DFT results

Within GLLB-SC, Li2O [Fm-3m] is found to have a computed E_gap of 9.18 eV. As measured, it has a band gap of 8.0 eV (single crystal).